DFT results

According to AM05, Cs3K2AgSb2 (space group R-3m) (-3.6% biaxial strain in the (10-10) plane, other dimensions held) has a calculated direct band gap of 1.547 eV.